Simulation summary

When Na2ScGaS4 (I-4) is calculated with r2SCAN+D3(BJ), the ε(0) is 7.9. We ran DFT-PBEsol on SrPdH$_{4}$ (#71) and found that its ε(0) is 12.5. We ran DFT-r2SCAN on BaAs$_{2}$Bi (#12) and found that its ΔE$_{f}$ is -0.66 eV/atom. We ran DFT-PBEsol on aluminum vanadate (#12) and found that its θ$_{D}$^el is 635.6 K. We ran PBEsol+SOC on FeCoS$_{2}$ (#115) and found that its electronic density of states near the Fermi level (within about 0.4 eV) is 0.547 states/eV per atom. When RbKZnSn (#11) is calculated with DFT-HSE06 (remark: without LO-TO splitting), the highest-frequency Γ mode without LO–TO splitting is 231 cm-1. When Y$_{2}$AuGe (#38) is calculated with r2SCAN+rVV10, the cell volume per atom is 23.5 Å3/atom. When Ta$_{3}$Mo$_{2}$ (#139) is calculated with mBEEF, the electronic density of states near the Fermi level (within about 0.2 eV) is 0.825 states/eV per atom. When Ti$_{2}$SiGe (#10) is calculated with vdW-DF2, the theoretical energy gap is 0.00 eV. We ran PET-OMAD-S (machine-learned potential) on Ge3SnO8 (P2/m) (remark: without LO-TO splitting) and found that its highest-frequency Γ mode without LO–TO splitting is 790 cm-1. We ran PET-OMat-S (machine-learned potential) on CaAu$_{5}$Zn (#119) and found that its arithmetic mean of the Voigt and Reuss shear moduli is 17.28 GPa, its Hill-averaged Young's modulus is 49.01 GPa, its C$_{11}$ is 114.0 GPa, its C$_{12}$ is 101.9 GPa, its C$_{13}$ is 75.42 GPa and its C$_{33}$ is 166.3 GPa. We ran HISS on gold difluoride (#64) (+1% uniaxial strain along [001]) and found that its theoretical energy gap is 0.00 eV. When VRu$_{2}$ (#71) (+1.6% biaxial strain in the (100) plane) is calculated with MACE-MPA-0 (machine-learned potential) (remark: without LO-TO splitting), the highest-frequency Γ mode without LO–TO splitting is 163 cm-1. We ran DFT-r2SCAN on TiNb$_{3}$B$_{4}$ (#8) and found that its a-axis length is 6.570 Å, its b-axis lattice constant is 6.268 Å, its lattice parameter c is 4.653 Å, its mass density is 6.850 g/cm³, its average nearest-neighbor distance is 2.124 Å and its lattice parameter β (conventional cell) is 110.7 °. We ran DFT-PBEsol on Sc$_{2}$Cu$_{2}$C (#166) and found that its bulk elastic modulus is 104 GPa. We ran MS-B86bl on BaSrHgSb$_{2}$ (#36) and found that its ΔE$_{f}$ is -0.90 eV/atom. When ScLaInSn (#216) is calculated with DFT-HSE06, the lowest optical phonon frequency at Γ (imaginary shown as negative) is 97.27 cm-1. When Li$_{2}$SiN$_{2}$ (#139) is calculated with PET-OMat-S (machine-learned potential), the C$_{11}$ is 74.01 GPa, the C$_{12}$ is 16.34 GPa, the C$_{13}$ is 35.75 GPa, the C$_{33}$ is 148.7 GPa and the C$_{44}$ is -5.64 GPa. We ran r2SCAN+D3(BJ) on AlSBr (#12) (on the lattice of AlSCl) and found that its average nearest-neighbor distance is 2.254 Å and its mean distance between the Br site and its first-shell neighbors is 2.245 Å. We ran PET-OMat-S (machine-learned potential) on SrCaBr2 (R-3m) (-3% uniaxial strain along [1-100]) and found that its cell volume per atom is 41.8 Å3/atom. When Cd$_{3}$Zn$_{3}$Se$_{2}$Te$_{4}$ (#8) is calculated with GW (G₀W₀@r2SCAN), the theoretical direct gap E$_{g}$,dir is 1.405 eV. When IrAuCu2 (R3m) is calculated with DFT-PBEsol, the θ$_{D}$^el is 298.9 K. We ran DFT (LDA) on RuPb$_{2}$ (#140) and found that its cell volume per atom is 21.2 Å3/atom. We ran DFT-HSE06 on Cu2Al2SO3 (Cm) and found that its theoretical direct gap E$_{g}$,dir is 1.360 eV.